Calculated properties

At the r2SCANh level, monoclinic PbCu16Zn7Si8S32 (space group Cm, #8) shows a net magnetic moment of 0.00 μB per atom. At the r2SCANh level, monoclinic Cu4GaAl3(SO4)8 (space group C2/m, #12) shows a net magnetic moment of 0.00 μB per atom. At the r2SCANh level, Zr2AlC MAX phase shows a net magnetic moment of 0.00 μB per atom. According to DFT-r2SCAN, orthorhombic YAuAl (space group Pnma, #62) has a net magnetic moment of 0.00 μB per atom.